Within DFT-LDA, rhombohedral Ba2SbBr in R-3m, #166 is found to have a computed energy band gap of 1.0 eV.

orthorhombic VMoB3 in Cmcm, #63 was studied in DFT (PBEsol), where its computed energy band gap equals 0.0 eV.

Within LDA+U, monoclinic TaNO2F6 in C2/m, #12 is found to have a computed energy band gap of 3.7 eV.

Within HSE06 hybrid DFT, Fr4K2ICl5 in P-3m1 (at 2 GPa) is found to have a computed energy band gap of 4.5 eV.